- Cd3HgSeS3 (space group P1): HSE06 volumetric mass density 5.580 g/cc, average nearest-neighbour interatomic distance 2.567 Å, cell length a 8.432 Å, unit cell dimension b 8.432 Å, c-axis length 8.435 Å
- Ca₄Ti₃O₁₀ (space group I4/mmm, #139): HSE06 volumetric mass density 3.846 g/cc, average nearest-neighbour interatomic distance 2.048 Å, cell length a 3.841 Å, c-axis length 27.15 Å, mean distance d_avg of the 6 nearest atoms from the Ti site 1.925 Å
- LiVPb2O6 (space group R3): r2SCAN volumetric mass density 7.486 g/cc, average nearest-neighbour interatomic distance 1.967 Å, cell length a 5.437 Å, mean distance d_avg of the 6 nearest atoms from the V site 1.928 Å
- NaCl-type aluminum antimonide: PBEsol volumetric mass density 5.331 g/cc, average nearest-neighbour interatomic distance 2.851 Å, cell length a 5.701 Å, min. NN distance for Al 2.851 Å [experiment: AlSb (cubic, F-43m): density 4.26 g/cm³ (298 K)]
- Pb₃Sn₂CdTe₆ (space group C2/m, #12): r2SCAN volumetric mass density 7.312 g/cc, average nearest-neighbour interatomic distance 3.149 Å, cell length a 19.75 Å, unit cell dimension b 4.534 Å, c-axis length 9.070 Å, cell angle beta (conventional cell) 103.8 degrees
- HfZr₂MoN₄ (space group C2, #5): PBEsol volumetric mass density 9.474 g/cc, average nearest-neighbour interatomic distance 2.195 Å, cell length a 6.361 Å, unit cell dimension b 12.61 Å, c-axis length 5.488 Å, cell angle beta (conventional cell) 125.2 degrees
- Mg₃In₂Ge₃ (space group Immm, #71): r2SCAN volumetric mass density 5.111 g/cc, average nearest-neighbour interatomic distance 2.928 Å, cell length a 3.898 Å, unit cell dimension b 4.223 Å, c-axis length 20.55 Å, mean distance d_avg of the 12 nearest atoms from the Ge site 3.071 Å
- ZnGa2HfO6 (space group P-6m2): r2SCAN+D3(BJ) volumetric mass density 6.948 g/cc, average nearest-neighbour interatomic distance 1.968 Å, cell length a 3.311 Å, c-axis length 12.06 Å, mean distance d_avg of the 5 nearest atoms from the Hf site 1.953 Å
- HgSnZn2Te4 (space group C2/m): r2SCAN volumetric mass density 7.478 g/cc, average nearest-neighbour interatomic distance 2.878 Å, cell length a 14.15 Å, unit cell dimension b 4.210 Å, c-axis length 7.273 Å, cell angle beta (conventional cell) 100.1 degrees
- lead manganese tungstate (space group P2₁/c, #14): PBEsol (remark: not the ground state) volumetric mass density 9.630 g/cc, average nearest-neighbour interatomic distance 2.070 Å, cell length a 5.702 Å, unit cell dimension b 5.666 Å, c-axis length 9.812 Å, cell angle beta (conventional cell) 125.4 degrees
- TaTi₃C₂Ge₂ (space group Pmm2, #25): r2SCAN volumetric mass density 7.172 g/cc, average nearest-neighbour interatomic distance 2.309 Å, cell length a 3.049 Å, unit cell dimension b 5.756 Å, c-axis length 6.515 Å, mean distance d_avg of the 10 nearest atoms from the Ge site 2.846 Å
- LaPtSbO₆ (space group P3̄1m, #162): HSE06 volumetric mass density 7.240 g/cc, average nearest-neighbour interatomic distance 2.032 Å, cell length a 5.280 Å, c-axis length 10.48 Å
- Co₈Ge (space group I4/mmm, #139): r2SCAN volumetric mass density 9.007 g/cc, average nearest-neighbour interatomic distance 2.441 Å, cell length a 7.514 Å, c-axis length 3.554 Å, mean distance d_avg of the 12 nearest atoms from the Co site 2.503 Å
- CaSrTi₂O₆ (space group P4/mmm, #123): r2SCAN volumetric mass density 4.520 g/cc, average nearest-neighbour interatomic distance 2.096 Å, cell length a 3.886 Å, c-axis length 7.769 Å, mean distance d_avg of the 12 nearest atoms from the Ca site 2.728 Å
- PaRu₂In (space group Fm3̄m, #225), -0.8% biaxial strain in the (001) plane: PBEsol volumetric mass density 12.66 g/cc, average nearest-neighbour interatomic distance 2.858 Å, shortest Pa nearest-neighbour distance 2.858 Å, longest center-to-vertex distance in the Pa coordination polyhedron 2.858 Å, out-of-plane strain ε⊥ for the (001) orientation 1.532 %
- SrCaFeGeO₆ (space group P4/nmm, #129): PBEsol volumetric mass density 5.435 g/cc, average nearest-neighbour interatomic distance 2.036 Å, cell length a 5.350 Å, c-axis length 7.520 Å